First-principles data

reaction ScCp3* → ScCp2* + (Cp)* on Al/Sc-terminated Al3Sc(111) precovered with 6.9 CH3 per nm², lateral cell area: 2.03 nm² / r2SCAN+rVV10//rev-vdW-DF2 (remark: the same calculation in rev-vdW-DF2 missed its lab check on clean surfaces' barriers; the surface itself rearranges; the layer rearranges into a higher form than its reference, and a lower one may exist; any barrier to entering the layer is left out; only an estimate, as no saddle converged) / apparent activation barrier, referenced to the gas-phase reactant: 0.25 eV
reaction Al(hfac)I2* → Al(hfac)I* + I* on Al/Cu-terminated θ-CuAl2(101), hfac: hexafluoroacetylacetonate / RPBE//rev-vdW-DF2 / apparent activation barrier, referenced to the gas-phase reactant: 0.17 eV
reaction Rh(Me-amd)(CO)₂* → Rh(CH₃NC(CH₃)NCH₂)(CO)₂* + H* on Rh(111) precovered with 23.5 B per nm², 1.57 nm² cell, Me-amd: N,N'-dimethylacetamidinate / RPBE//rev-vdW-DF2 (remark: the layer has a lower arrangement that the search missed; the surface itself rearranges; the search may have missed a lower arrangement of the layer) / apparent activation barrier, referenced to the gas-phase reactant: 0.63 eV
the reaction RuH2(PF3)4* → RuH(PF3)4* + H* on Al-terminated RuAl(100) precovered with 14.9 Al per nm², 1.61 nm² cell / RPBE//rev-vdW-DF2 (remark: the layer is metastable) / apparent activation barrier, referenced to the gas-phase reactant: 0.69 eV
splitting of surface-bound SiH₂Cl₂ into surface-bound SiHCl₂ and one hydrogen adatom on the Si termination of C54-TiSi₂(111) precovered with CH₃ at an areal density of 10.3 nm⁻², lateral cell area: 1.36 nm² / RPBE//rev-vdW-DF2 (remark: the layer has a lower arrangement that the search missed; the surface itself rearranges; counts from the reactant's rearranged layer; may include a further rebuilding of the surface; the barrier may be too low, as DFT didn't follow the whole path) / apparent activation barrier, referenced to the gas-phase reactant: 2.60 eV
CH₃CH(CH₃)OH* → CH₃CH(CH₂)OH* + H* on Ru(0001) with 1.9 chd per nm², 1.59 nm² cell, chd: 1,3-cyclohexadiene / r2SCAN+rVV10//rev-vdW-DF2 (remark: the same calculation in rev-vdW-DF2 missed its lab check on clean surfaces' barriers; any barrier to entering the layer is left out) / apparent activation barrier, referenced to the gas-phase reactant: -0.03 eV
the reaction H2O2* → 2 OH* on Ir(111) precovered with 7.8 CO per nm², 1.03 nm² cell / r2SCAN+rVV10//rev-vdW-DF2 (remark: the same calculation in rev-vdW-DF2 missed its lab check on clean surfaces' barriers; the layer rearranges into a higher form than its reference, and a lower one may exist; any barrier to entering the layer is left out) / apparent activation barrier, referenced to the gas-phase reactant: -0.54 eV
*Co(CO)₃(NO) decomposition to *Co(CO)₂(NO) + *CO over the Si-terminated (111) facet of CoSi₂ already covered by 8.1 H adatoms per nm², lateral cell area: 1.12 nm² / optB88-vdW//rev-vdW-DF2 (remark: the same calculation in rev-vdW-DF2 missed its lab check on clean surfaces' barriers; counts from the reactant's rearranged layer; the top may be too high, as its layer is in a higher form than the reactant's; any barrier to entering the layer is left out) / apparent activation barrier, referenced to the gas-phase reactant: 0.21 eV
CH₃CH(CH₃)OH(ads) → CH₃C(CH₃)OH(ads) + H(ads) on Mo(110) at a F precoverage of 10.7 nm⁻², lateral cell area: 1.12 nm² / rev-vdW-DF2 (remark: this method missed its lab check on clean surfaces' barriers; the layer has a lower arrangement that the search missed; the barrier may be too high, as the path starts above the reactants' lowest state; the barrier may be too low, as DFT didn't follow the whole path; any barrier to entering the layer is left out) / apparent activation barrier, referenced to the gas-phase reactant: 0.13 eV
reaction Ni(EtCp)2* → Ni(EtCp)* + (EtCp)* on Ni/Si-terminated NiSi(111) precovered with 1.3 (EtCp) per nm², lateral cell area: 1.54 nm² / RPBE//rev-vdW-DF2 (remark: any barrier to entering the layer is left out; DFT didn't follow the whole path) / apparent activation barrier, referenced to the gas-phase reactant: 1.31 eV
SiHCl₃* → SiCl₃* + H* elementary reaction on Si-terminated IrSi ((011) facet, axes b < a < c) with an Ir precoverage of 19.1 per nm², lateral cell area: 1.57 nm² / RPBE//rev-vdW-DF2 (remark: further bonds break past the saddle) / apparent activation barrier, referenced to the gas-phase reactant: 0.48 eV
elementary step Ru(CO)₄* → Ru(CO)₃* + CO* on Ru/Si-terminated RuSi(110) in the CsCl structure, precovered with 14.4 Si nm⁻², lateral cell area: 0.97 nm² / optB88-vdW//rev-vdW-DF2 (remark: the same calculation in rev-vdW-DF2 missed its lab check on clean surfaces' barriers) / apparent activation barrier, referenced to the gas-phase reactant: -1.81 eV